| Compound | Case | Functional | Remark | Result |
|---|---|---|---|---|
| a-In–Ga–Zn–O with cation ratio In:Ga:Zn = 2:1:2 | In atom (bonded to 5 O; 3.86 Å from the defect) at interstitial H (charge +1; as a hydroxyl; nearest metals Ga at 2.3 Å, Ga at 2.3 Å, Zn at 2.7 Å, In at 2.8 Å and Zn at 3.0 Å) | HSE06 on r²SCAN geometries | such values missed their lab check, which had only other elements; a learned potential made the glass; the sign means little, as η is near 1 | indium-115 quadrupolar coupling C_Q -208 MHz |
| a-InGaZnO4 (low density, 5.53 g/cc) | In atom (bonded to 6 O; to 5 O without the defect; 2.60 Å from the defect) at interstitial H (charge +1; as a hydroxyl; nearest metals In at 2.6 Å, In at 2.7 Å, Zn at 2.8 Å, Zn at 3.0 Å and In at 3.1 Å) | LAK on r²SCAN geometries | such values missed their lab check, which had only other elements; a learned potential made the glass | indium-115 quadrupolar coupling C_Q -153 MHz |
| a-In–Ga–Zn–O with cation ratio In:Ga:Zn = 1:3:6 | In atom (bonded to 6 O; to 5 O without the defect; 2.80 Å from the defect) at interstitial H (charge -1; as a hydroxyl; nearest metals Zn at 2.4 Å, Zn at 2.7 Å, In at 2.7 Å, In at 2.7 Å and In at 2.8 Å) | LAK on r²SCAN geometries | such values missed their lab check, which had only other elements; a learned potential made the glass; metals trap two of the electrons, and in HSE06 such forms are almost never as stable as charge +1; includes a lasting rearrangement of the glass | indium-115 quadrupolar coupling C_Q -149 MHz |
| indium zinc oxide (amorphous, 1 In per 1 Zn) | In atom (bonded to 4 O and 1 H; to 5 O without the defect; 1.84 Å from the defect) at interstitial H (charge -1; as H on metal; nearest metals Zn at 1.7 Å, In at 1.8 Å, In at 3.1 Å, Zn at 3.1 Å and In at 3.3 Å) | HSE06 on r²SCAN geometries | such values missed their lab check, which had only other elements; a learned potential made the glass; usually not the lowest form at this charge; includes a lasting rearrangement of the glass | indium-115 quadrupolar coupling C_Q 129 MHz |
| amorphous In-Ga oxide (In:Ga = 1:1) | In atom (bonded to 6 O at 2.06 to 2.30 Å), defect-free, quenched sample 2 | r2SCAN | such values missed their lab check, which had only other elements; a learned potential made the glass | indium-115 quadrupolar coupling C_Q -204 MHz; electric field gradient asymmetry parameter 0.79 |
| indium zinc oxide (amorphous, 5 In per 1 Zn) | In atom (bonded to 4 O; 3.47 Å from the defect) at interstitial H (charge -1; as H on metal; nearest metals Zn at 1.6 Å, In at 1.9 Å, In at 2.9 Å, Zn at 3.1 Å and In at 3.5 Å) | HSE06 on r²SCAN geometries | such values missed their lab check, which had only other elements; a learned potential made the glass; usually not the lowest form at this charge; the sign means little, as η is near 1 | indium-115 quadrupolar coupling C_Q 344 MHz |
| indium gallium oxide (amorphous, 3 In per 1 Ga) | In atom (bonded to 4 O; to 5 O without the defect; 2.32 Å from the defect) at an O vacancy (charge +2; the missing O was bonded to 3 In; nearest metals In at 2.2 Å, In at 2.3 Å, In at 2.3 Å, In at 3.6 Å and In at 3.6 Å) | LAK on r²SCAN geometries | such values missed their lab check, which had only other elements; a learned potential made the glass; the sign means little, as η is near 1 | indium-115 quadrupolar coupling C_Q 309 MHz |
| amorphous In-Ga-Zn oxide (In:Ga:Zn = 3:1:1) | In atom (bonded to 6 O at 2.11 to 2.33 Å), defect-free, quenched sample 1 | r²SCAN with semicore states | such values missed their lab check, which had only other elements; a learned potential made the glass | indium-115 quadrupolar coupling C_Q -215 MHz |
| indium zinc oxide (amorphous, 1 In per 2 Zn) | In atom (bonded to 6 O; 2.58 Å from the defect) at interstitial H (charge -1; as a hydroxyl; nearest metals Zn at 2.4 Å, Zn at 2.5 Å, In at 2.6 Å, In at 2.6 Å and In at 2.8 Å) | r2SCAN | such values missed their lab check, which had only other elements; a learned potential made the glass; it may ionize in a larger cell; metals trap two of the electrons, and in HSE06 such forms are almost never as stable as charge +1; includes a lasting rearrangement of the glass | indium-115 quadrupolar coupling C_Q -131 MHz; electric field gradient asymmetry parameter 0.78 |
| indium gallium oxide (amorphous, 2 In per 1 Ga) | In atom (bonded to 6 O; 2.57 Å from the defect) at interstitial H (charge -1; as H on metal; nearest metals In at 1.8 Å, In at 2.2 Å, Ga at 2.3 Å, In at 2.6 Å and Ga at 3.5 Å) | HSE06 on r²SCAN geometries | such values missed their lab check, which had only other elements; a learned potential made the glass; usually not the lowest form at this charge | indium-115 quadrupolar coupling C_Q -337 MHz |
| a-In–Ga–Zn–O with cation ratio In:Ga:Zn = 5:1:3 | In atom (bonded to 5 O at 1.99 to 2.30 Å), sample 3, generated by quenching, no defect introduced | LAK on r²SCAN geometries | such values missed their lab check, which had only other elements; a learned potential made the glass | indium-115 quadrupolar coupling C_Q 163 MHz |
| a-In–Ga–Zn–O with cation ratio In:Ga:Zn = 1:1:2 | In atom (bonded to 6 O at 2.07 to 2.38 Å), sample 6, generated by quenching, no defect introduced | r2SCAN | such values missed their lab check, which had only other elements; a learned potential made the glass | indium-115 quadrupolar coupling C_Q -267 MHz; electric field gradient asymmetry parameter 0.88 |
| indium zinc oxide (amorphous, 2 In per 1 Zn) | In atom (bonded to 6 O; to 5 O without the defect; 2.65 Å from the defect) at interstitial H (charge -1; as a hydroxyl; nearest metals Zn at 2.6 Å, In at 2.7 Å, In at 2.8 Å, Zn at 2.9 Å and In at 3.1 Å) | HSE06 on r²SCAN geometries | such values missed their lab check, which had only other elements; a learned potential made the glass; it may ionize in a larger cell; metals trap two of the electrons, and in HSE06 such forms are almost never as stable as charge +1 | indium-115 quadrupolar coupling C_Q -337 MHz |
| a-In–Ga–Zn–O with cation ratio In:Ga:Zn = 4:2:3 | In atom (with a share of the trapped electrons; neighbours O at 2.08, 2.20, 2.34 and 2.37 Å; nearest metal In at 2.94 Å; 1.63 Å from the defect) at an O vacancy (charge 0; the missing O was bonded to 3 In; nearest metals In at 1.6 Å, In at 2.0 Å, In at 2.2 Å, Ga at 3.0 Å and Zn at 3.2 Å) | r2SCAN | such values missed their lab check, which had only other elements; a learned potential made the glass | indium-115 quadrupolar coupling C_Q -240 MHz; electric field gradient asymmetry parameter 0.49 |
| a-In–Ga–Zn–O with cation ratio In:Ga:Zn = 3:1:2 | In atom (bonded to 5 O; 2.65 Å from the defect) at interstitial H (charge +1; as a hydroxyl; nearest metals In at 2.6 Å, In at 2.7 Å, In at 2.7 Å, Zn at 2.9 Å and Ga at 3.0 Å) | r2SCAN | such values missed their lab check, which had only other elements; a learned potential made the glass; the structure isn't a minimum in HSE06 | indium-115 quadrupolar coupling C_Q 184 MHz; electric field gradient asymmetry parameter 0.35 |
| a-In–Ga–Zn–O with cation ratio In:Ga:Zn = 5:1:6 | In atom (bonded to 5 O and 1 H; to 5 O without the defect; 2.02 Å from the defect) at an O vacancy holding two H (charge 0; as two H on metals; the missing O was bonded to 3 In; nearest metals In at 2.0 Å, In at 2.4 Å, In at 2.5 Å, In at 2.6 Å and In at 3.1 Å) | HSE06 on r²SCAN geometries | such values missed their lab check, which had only other elements; a learned potential made the glass; includes a lasting rearrangement of the glass | indium-115 quadrupolar coupling C_Q -118 MHz |